Within transition-state theory on ωB97M-V//r2SCAN+rVV10 with a CCSD(T) cluster correction, the etch step (*O)2Si(OH)2 + SF4(g) → (*O)2SiF(OH) + SF3(OH)(g) (SF4 replacing OH) on α-quartz SiO2(0001) with 9.7 geminal silanols per nm² (1.44 nm² cell) (remark: r2SCAN+rVV10 missed its lab check on barriers) is found to have a log10 of the rate of crossing the barrier in s⁻¹ (from the gas at 1 Torr, per free site, 25 °C) of -13.5, a log10 of the rate of crossing the barrier in s⁻¹ (from the gas at 1 Torr, per free site, 250 °C) of -7.6, a log10 of the rate of crossing the barrier in s⁻¹ (from the gas at 1 Torr, per free site, 600 °C) of -4.3, a log10 of the rate constant of crossing the barrier in s⁻¹ (from the adsorbed state, 25 °C) of -6.4, a log10 of the rate constant of crossing the barrier in s⁻¹ (from the adsorbed state, 250 °C) of 1.0 and a log10 of the rate constant of crossing the barrier in s⁻¹ (from the adsorbed state, 600 °C) of 5.0.

aqueous CH5N (singlet; ligand, in any protonation state: methylamine) was studied in ωB97M-V/SMD//B3LYP-D4 with no outer waters, where its intrinsic atomic orbital charge on the most negative donor atom equals -0.73 e and its intrinsic atomic orbital charge on the most positive H equals 0.294 e.

Within PBEsol on HSE06 geometries, As_O in zinc oxide (ZnO) (charge 0, spin 1/2, about Cs symmetry, nucleus: Zn with 3 O at 1.95 to 1.97 Å and 1 As at 2.33 Å, 2.33 Å from the atom with the most spin) (remark: the isotropic part lacks core polarization) is found to have an isotropic ⁶⁷Zn hyperfine coupling a of 3.29 MHz and an axial ⁶⁷Zn hyperfine coupling b (A∥ = a + 2b) of 3.94 MHz.

F on O's site next to a vacancy of O in bixbyite In2O3 (Ia-3) (charge +1) was studied in DFT-r2SCAN, where its Bader charge of In (one atom 1.3 Å from the defect's centre) equals 1.35 e, its Bader charge of O (one atom 2.1 Å from the defect's centre) equals -1.26 e, its Bader charge of In (mean over 2 atoms 3.0 Å from the defect's centre, the lower in value of 2 sorts there) equals 1.78 e, its Bader charge of In (mean over 2 atoms 3.0 Å from the defect's centre, the higher in value of 2 sorts there) equals 1.94 e, its Bader charge of O (one atom 3.0 Å from the defect's centre) equals -1.28 e and its Bader charge of O (mean over 2 atoms 3.2 Å from the defect's centre) equals -1.27 e.